Simulation summary

| Compound | Symmetry | Theory | Direction-averaged hole mass mh (harmonic mean) [m₀] |
|---|---|---|---|
| Au3AsS3 | R3c | DFT (LDA) | 0.766 |